Computed values

[PBE0-D3(BJ)//ωB97X-D3(BJ) (ωB97X-V for some structures)] gas-phase addition of SiH4 to MoO2(acac)2 giving Mo(SiH3O)(acac)2(OH), acac: acetylacetonate (remark: not checked against measurements): enthalpic barrier at 298 K from infinitely separated reactants along the singlet reaction path = 108.3 kJ/mol
[CCSD(T)//ωB97X-D3(BJ)] the gas-phase oxidative addition Pt(CH3)2 + H2S → PtH(CH3)2(SH) (remark: the same calculation in ωB97M-V missed its lab check on activation energies; its basis overbinds saddles with such heavy atoms, so the barrier is probably too low): enthalpic barrier at 298 K from infinitely separated reactants along the singlet reaction path = -46.0 kJ/mol
[PBE0-D3(BJ)//ωB97X-D3(BJ)] gas-phase abstraction Mo((CH3)3CN)2(N(CH3)2)2 + CH3 → Mo((CH3)3CN)2(CH3NCH2)(N(CH3)2) + CH4 (remark: the same calculation in ωB97M-V missed its lab check on activation energies): enthalpy of activation at 298 K (doublet pathway, from separated reactants) = 13.8 kJ/mol
[CCSD(T)//ωB97X-D3(BJ)] the gas-phase ligand exchange SiH2F2 + BH3 → SiH3F + BH2F (remark: not checked against measurements): enthalpic barrier at 298 K from infinitely separated reactants along the singlet reaction path = 56.6 kJ/mol
[r²SCAN-D4//ωB97X-D3(BJ)] the gas-phase abstraction Pt(MeCp)(CH3)3 + CF3 → Pt(cyclo[C(CH2)CHCHCHCH])(CH3)3 + CHF3 (remark: the same calculation in ωB97M-V missed its lab check on activation energies): enthalpy of activation at 298 K (doublet pathway, from separated reactants) = 8.4 kJ/mol
[r²SCAN-D4//ωB97X-D3(BJ)] gas-phase oxygen transfer Mo(EtCp)2 + N2O → MoO(EtCp)2 + N2 (remark: the same calculation in ωB97M-V missed its lab check on activation energies; a far lower saddle may exist): enthalpic barrier at 298 K from infinitely separated reactants along the singlet reaction path = -110.9 kJ/mol
[r²SCAN-D4//ωB97X-D3(BJ)] the gas-phase protolysis MoOF4 + (CH3)3CNH2 → MoO((CH3)3CNH)F3 + HF (remark: the same calculation in ωB97M-V missed its lab check on activation energies): enthalpic barrier at 298 K from infinitely separated reactants along the singlet reaction path = 18.9 kJ/mol
[r²SCAN-D4//ωB97X-D3(BJ)] gas-phase protolysis Ti(N(CH3)2)3Cp + N2H4 → Ti(N(CH3)2)3(NH2NH) + CpH (remark: the same calculation in ωB97M-V missed its lab check on activation energies; part of the path wasn't followed, so the barrier may be higher): enthalpic barrier at 298 K from infinitely separated reactants along the singlet reaction path = 54.1 kJ/mol
[PBE0-D3(BJ)//ωB97X-D3(BJ)] gas-phase oxidative addition Ir(MeCp) + H2S → IrH(MeCp)(SH) (remark: the same calculation in ωB97M-V missed its lab check on activation energies; strong spin-orbit coupling is left out): enthalpy of activation at 298 K (triplet pathway, from separated reactants) = -150.9 kJ/mol
[PW6B95-D3(BJ)//ωB97X-D3(BJ)] the gas-phase protolysis WO(NH2)3F + NH3 → WO(NH2)4 + HF (remark: the same calculation in ωB97M-V missed its lab check on activation energies; the saddle lies below the separated products): enthalpic barrier at 298 K from infinitely separated reactants along the singlet reaction path = 75.5 kJ/mol
[PW6B95-D3(BJ)//ωB97X-D3(BJ)] the gas-phase abstraction Co(EtCp)2 + H → Co(cyclo[C(CHCH3)CHCHCHCH])(EtCp) + H2 (remark: the same calculation in ωB97M-V missed its lab check on activation energies): enthalpy of activation at 298 K (triplet pathway, from separated reactants) = 3.9 kJ/mol
[r²SCAN-D4//ωB97X-D3(BJ)] the gas-phase oxidative addition Ru(CO)4 + H2S → RuH(SH)(CO)4 (remark: the same calculation in ωB97M-V missed its lab check on activation energies): enthalpic barrier at 298 K from infinitely separated reactants along the singlet reaction path = -39.0 kJ/mol
[r²SCAN-D4//ωB97X-D3(BJ)] gas-phase reaction between Ga(C2H5)3 and NH2 yielding Ga(C2H4)(C2H5)2 and NH3 by abstraction (remark: the same calculation in ωB97M-V missed its lab check on activation energies; the saddle lies below the separated products): enthalpy of activation at 298 K (doublet pathway, from separated reactants) = -80.0 kJ/mol
[r²SCAN-D4//ωB97X-D3(BJ)] formation of RuH(dmbd)(SH)(CO)2 by gas-phase oxidative addition of H2S to Ru(dmbd)(CO)2, dmbd: 2,3-dimethylbutadiene (remark: the same calculation in ωB97M-V missed its lab check on activation energies): enthalpic barrier at 298 K from infinitely separated reactants along the singlet reaction path = -41.6 kJ/mol
[PBE0-D3(BJ)//ωB97X-D3(BJ)] gas-phase abstraction Mo((CH3)3CN)2Cl2 + H → Mo(CH3C(CH2)(CH3)N)((CH3)3CN)Cl2 + H2 (remark: the same calculation in ωB97M-V missed its lab check on activation energies): enthalpy of activation at 298 K (doublet pathway, from separated reactants) = 29.0 kJ/mol
[PBE0-D3(BJ)//ωB97X-D3(BJ)] gas-phase oxidative addition IrCp(CO) + GeH4 → IrH(GeH3)Cp(CO) (remark: the same calculation in ωB97M-V missed its lab check on activation energies; strong spin-orbit coupling is left out): enthalpy of activation at 298 K (triplet pathway, from separated reactants) = 0.4 kJ/mol